First-principles data

Q: What does GW (G₀W₀@PBE) give for ordered Ge0.375Si0.625 [P3m1, trigonal]?
A: The theoretical band gap is 0.81 eV.